Calculated properties

r²SCAN gives GaMn2VO6 (R3, #146) (+1.6% (0001) biaxial strain) a DOS within ~0.2 eV of EF of 0.264 states/eV per atom, a spin polarization near EF of 100 %, a largest local spin magnetic moment μ_spin of 4.168 Bohr magnetons, an energy relative to the unstrained structure of 5.493 meV per atom and an avg. in-plane stress (+ = tension) of 5.551 GPa. SevenNet-l3i5 (machine-learned potential) gives Pd3In (Pm-3m) (-0.8% uniaxial strain along [111]) an energy relative to the unstrained structure of 0.535 meV per atom and a uniaxial stress σ (positive in tension) of -1.294 GPa.